Compound	Symmetry	System	Method	Remark	Result
Ag3PSe4	I-42m	lead dopant on a silver site (Pb_Ag) (site 1 of 2), 1 in every 12 substituted	r2SCAN	-	substitution energy 0.28 eV
Hf3N7NbZr3	Cm	chlorine dopant on a nitrogen site (Cl_N) (site 5 of 7), 1 in every 21 substituted	PBEsol	doubtful: two programs disagree under PBEsol	substitution energy 4.62 eV
Ba2Mg6In	C2/m	-	r²SCAN+D3(BJ)	-	volume 29.7 Å³ per atom
Pb4S4SeSn	Imm2	(010) face, 11.8 Å thick	HISS+SOC	-	calculated smallest direct gap 1.492 eV
AsAuCa	P-6m2	(11-20) face, 10.8 Å thick	r²SCAN+rVV10+SOC	-	density of states within about 0.2 eV of the Fermi level 0.248 states/eV per atom
Hg2MgTe3	Imm2	(010) face, 20.6 Å thick	PBEsol	-	ionization potential 5.26 eV
CuMgSb	Cmc21	neutral lithium interstitial (Li_i), 24-atom simulation cell, with respect to the elemental phases	HSE06	doubtful: it includes the strain energy of another functional's geometry	defect formation energy 0.33 eV
AlCl6Rh	-	platinum dopant on a rhodium site (Pt_Rh) in a sheet, 1 in every 4 substituted	HSEsol	-	calculated widest gap near the Fermi level 2.045 eV; calculated gap between filled and empty levels 2.045 eV; net spin moment of the cell 1 μB; largest spin moment on one atom 0.547 μB